{"formula": "Cu2AlRhO4", "sg": "C2/m", "xc": "r²SCAN", "remark": "without LO-TO splitting", "highest optical phonon frequency at Γ [1/cm]": 718}